Calculations on Ta replacing Sc (Ta(Sc)) (site 1 of 2) in Sc₄InSnC₂ in P6̄m2, no. 187 (1 out of 16) with HSE06 hybrid DFT yield a N(E) within ~0.4 eV of E_F of 0.284 states/eV per atom.

With r2SCAN meta-GGA, we obtain for a (101̄0)-oriented HfPtGe surface in P6̄2m, no. 189 (17.4 Å thin film) an avg. NN distance r_NN of 2.601 Å, an extent of the slab's atomic coordinates along the surface normal of 16.20 Å and a minimum atomic pair distance r_min of 2.479 Å.

With HSE06 hybrid DFT, we obtain for a (010)-oriented CdSnAsSb surface in Cc, no. 9 (13.4 Å thin film) (remark: doubtful: it includes the strain energy of another functional's geometry) a surface energy per unit area of 0.5 J m⁻².

Calculations on Y2Nb16C9 in R3m (far pair) with r²SCAN+SOC (remark: doubtful: it includes the strain energy of another functional's geometry) yield a binding energy E_b of the defect pair (negative for attraction) of -0.157 eV.

With DFT (PBEsol), we obtain for a (112̄0)-oriented NaLiTa₂S₄ surface in P3̄m1, no. 164 (8.3 Å thin film) a surface energy per unit area of 1.6 J m⁻².

With BEEF-vdW, we obtain for Ti replacing Sb (Ti(Sb)) (site 2 of 4) in a sheet of In₂Sb₄Se₄Te₅ (1 out of 8) (remark: doubtful) a workfunction of 4.7 eV.

Calculations on a slab model of the (110) surface of TiRu₂Ni₃Al₄ (t ≈ 8 Å, outermost Al atoms replaced with Si) with r2SCAN meta-GGA yield a N(E) within ~0.2 eV of E_F of 0.613 states/eV per atom.

Calculations on N replacing O (N(O)) (site 6 of 8) in MgCd₂ZnO₄ in Cm, no. 8 (with 12.5% nitrogen) with HSE06 hybrid DFT yield a calculated widest band gap in the vicinity of the Fermi level of 0.978 eV, a calculated ε(lowest unoccupied) − ε(highest occupied) of 0.978 eV, a net spin magnetization integrated over the cell of 1 Bohr magnetons and a highest spin moment of any atom of 0.673 Bohr magnetons.

With HISS, we obtain for the (100) surface of SrZn3 in Pmmn (10.7 Å film) a workfunction of 3.6 eV.

With MGGAC, we obtain for neutral interstitial O (Oᵢ) in MgZr₂N in R3m, no. 160 (supercell of 28 atoms) a N(E) within ~0.4 eV of E_F of 0.498 states/eV per atom.

With BEEF-vdW, we obtain for Ir₃B₂ in Fdd2, no. 43 a N(E) within ~0.2 eV of E_F of 0.575 states/eV per atom.

With vdW-DF2, we obtain for the (11-20) surface of AgAlS2 in R-3m (12.3 Å film) (remark: doubtful: it includes the strain energy of another functional's geometry) a surface energy per unit area of 0.4 J m⁻².